Computed values

CaPd3Al2 intermetallic (space group P6/mmm, hexagonal) by PBEsol+DMFT → maximum dynamically screened moment of a d shell in the paramagnetic state 0.016 Bohr magnetons, maximum equal-time d-shell moment 0.631 Bohr magnetons, m*/m_band 1.008
HfCo3Al2 (space group P-3m1) by PBEsol+DMFT → maximum dynamically screened moment of a d shell in the paramagnetic state 0.315 Bohr magnetons, maximum equal-time d-shell moment 1.400 Bohr magnetons
MnCo2Al intermetallic (space group Fm-3m, cubic), Sb substituting for Mn, 1 in every 8 substituted by PBEsol+DMFT → maximum dynamically screened moment of a d shell in the paramagnetic state 3.296 Bohr magnetons, maximum equal-time d-shell moment 3.505 Bohr magnetons
nickel aluminum selenide Ni2Al2Se5 (space group P-3m1, trigonal), 2D slab, N = 2 layers by PBEsol+DMFT (remark: not the ground state) → maximum dynamically screened moment of a d shell in the paramagnetic state 0.299 Bohr magnetons, maximum equal-time d-shell moment 1.085 Bohr magnetons, m*/m_band 1.614
Rh2Al3 intermetallic (space group P-3m1, trigonal) by PBEsol+DMFT → maximum dynamically screened moment of a d shell in the paramagnetic state 0.000 Bohr magnetons, maximum equal-time d-shell moment 1.095 Bohr magnetons, m*/m_band 1.043
WRh2Cu intermetallic, slab cut parallel to the (100) plane, thickness ≈ 8 Å, indexed as {110} in the underlying tetragonal cell, Ni substituted for the outermost Cu by PBEsol+DMFT → maximum dynamically screened moment of a d shell in the paramagnetic state 0.209 Bohr magnetons, maximum equal-time d-shell moment 1.246 Bohr magnetons, m*/m_band 1.183
Hf2FeIr intermetallic (space group Fm-3m, cubic), Mn substituting for Fe, 1 in every 8 substituted by PBEsol+DMFT → maximum dynamically screened moment of a d shell in the paramagnetic state 1.324 Bohr magnetons, maximum equal-time d-shell moment 1.991 Bohr magnetons
TiPt2 intermetallic, slab cut parallel to the (010) plane, thickness of about 8 Å, with substitution of the outermost Pt by Ni by PBEsol+DMFT → maximum dynamically screened moment of a d shell in the paramagnetic state 0.435 Bohr magnetons, maximum equal-time d-shell moment 1.651 Bohr magnetons, m*/m_band 1.458
barium ruthenium aluminum oxide Ba2RuAlO6 (space group Fm-3m, cubic), neutral O vacancy, supercell size: 30 atoms by PBEsol+DMFT (remark: not the ground state) → maximum dynamically screened moment of a d shell in the paramagnetic state 3.169 Bohr magnetons, maximum equal-time d-shell moment 3.358 Bohr magnetons
IrSn2 intermetallic (space group Fm-3m, cubic), Cr substituting for Sn, 1 in every 16 substituted by PBEsol+DMFT → maximum dynamically screened moment of a d shell in the paramagnetic state 3.842 Bohr magnetons, maximum equal-time d-shell moment 4.031 Bohr magnetons
TaVN (space group P3m1), neutral N vacancy, 27-atom cell by PBEsol+DMFT → maximum dynamically screened moment of a d shell in the paramagnetic state 0.267 Bohr magnetons, maximum equal-time d-shell moment 1.840 Bohr magnetons
Fe4PtPd2Ni3 intermetallic (space group P4mm, tetragonal) by PBEsol+DMFT → maximum dynamically screened moment of a d shell in the paramagnetic state 2.680 Bohr magnetons, maximum equal-time d-shell moment 2.869 Bohr magnetons
VCoPt14 intermetallic (space group P4/mmm, tetragonal) by PBEsol+DMFT → maximum dynamically screened moment of a d shell in the paramagnetic state 1.649 Bohr magnetons, maximum equal-time d-shell moment 1.911 Bohr magnetons
strontium tantalum niobium oxide SrTa2Nb2O6 (space group P4/mmm, tetragonal), Ti substituting for Ta, 1 in every 6 substituted by PBEsol+DMFT → maximum dynamically screened moment of a d shell in the paramagnetic state 0.167 Bohr magnetons, maximum equal-time d-shell moment 1.544 Bohr magnetons
hafnium niobium molybdenum nitride HfNb3Mo2N6 (space group P3m1, trigonal), W substituting for Mo (site 2 of 2), 1 in every 8 substituted by PBEsol+DMFT → maximum dynamically screened moment of a d shell in the paramagnetic state 0.180 Bohr magnetons, maximum equal-time d-shell moment 1.683 Bohr magnetons
VCuGa2 intermetallic (space group P4/mmm, tetragonal), Ag substituting for Cu, 1 in every 8 substituted by PBEsol+DMFT → maximum dynamically screened moment of a d shell in the paramagnetic state 0.345 Bohr magnetons, maximum equal-time d-shell moment 1.940 Bohr magnetons
BaNiO3 (barium nickelate) (space group P6_3mc, hexagonal), Re substituting for Ni, 1 in every 6 substituted by PBEsol+DMFT → maximum dynamically screened moment of a d shell in the paramagnetic state 1.578 Bohr magnetons, maximum equal-time d-shell moment 1.726 Bohr magnetons
La2Ru3Co intermetallic (space group R-3m, rhombohedral), neutral Ru antisite on the La site, supercell size: 24 atoms by PBEsol+DMFT → maximum dynamically screened moment of a d shell in the paramagnetic state 0.748 Bohr magnetons, maximum equal-time d-shell moment 1.669 Bohr magnetons
Mn3Rh intermetallic, slab cut parallel to the (111) plane, thickness of about 8 Å, with substitution of the outermost Mn by Fe by PBEsol+DMFT → maximum dynamically screened moment of a d shell in the paramagnetic state 1.554 Bohr magnetons, maximum equal-time d-shell moment 2.526 Bohr magnetons, m*/m_band 3.026
lanthanum manganese aluminum carbide LaMn2Al2C (space group P4/mmm, tetragonal) by PBEsol+DMFT → maximum dynamically screened moment of a d shell in the paramagnetic state 1.104 Bohr magnetons, maximum equal-time d-shell moment 2.202 Bohr magnetons
Sr3HfRu2O9 (space group P-3m1) by PBEsol+DMFT → maximum dynamically screened moment of a d shell in the paramagnetic state 1.362 Bohr magnetons, maximum equal-time d-shell moment 1.910 Bohr magnetons, m*/m_band 2.980
RuCo3CuAl3 intermetallic (space group P4mm, tetragonal), Ga substituting for Al (next to 8 Al, 4 Co, 1 Cu and 1 Ru), 1 in every 12 substituted by PBEsol+DMFT → maximum dynamically screened moment of a d shell in the paramagnetic state 1.241 Bohr magnetons, maximum equal-time d-shell moment 1.720 Bohr magnetons
VIr3In2 intermetallic (space group P4/mmm, tetragonal), (101) slab, slab thickness = 5.6 Å by PBEsol+DMFT → maximum dynamically screened moment of a d shell in the paramagnetic state 0.185 Bohr magnetons, maximum equal-time d-shell moment 1.816 Bohr magnetons, m*/m_band 1.067
calcium copper oxide CaCuO2 (space group P4/mmm, tetragonal), Hf substituting for Ca, 1 in every 8 substituted by PBEsol+DMFT → maximum dynamically screened moment of a d shell in the paramagnetic state 0.094 Bohr magnetons, maximum equal-time d-shell moment 0.666 Bohr magnetons